DFT results

Task: estimate the LDA result for a (001)-oriented surface of tetragonal NbH (niobium monohydride) [I4/mmm, No. 139] (d_slab = 11.8 Å).
Answer: work function φ 3.4 eV

Task: estimate the LDA result for the (001) surface of baddeleyite-type NbNO [P21/c] (5.1 Å film).
Answer: electron affinity 5.1 eV

Q: What does PBE give for a freestanding sheet of monoclinic W2MoS4Se2 [Cm, No. 8] (1L) (remark: doubtful: it includes the strain energy of another functional's geometry)?
A: The enthalpy of formation is -0.8 eV per atom.

Q: What does WC give for a (010)-oriented surface of monoclinic LiCoF4 [P2_1/c, No. 14] (d_slab = 7.2 Å) (remark: not the ground state)?
A: The max. atomic spin moment m_s is 2.986 μ_B.